DFT results

formula, theory, remark, reaction energy (electronic) [eV], reaction free energy at 200 °C with each gas at 1 bar [eV], reaction free energy at 300 °C with each gas at 1 bar [eV], reaction free energy at 400 °C with each gas at 1 bar [eV]
"deposition of solid Mo from gaseous Mo(PF3)6 and NH3 by Mo(PF3)6 + 12 NH3 → Mo + 6 N2 + 6 PH3 + 18 HF, with all other species gaseous", RPBE//rev-vdW-DF2, "this method missed its lab check, putting depositions too far uphill", 17.59, 3.01, 0.50, -2.02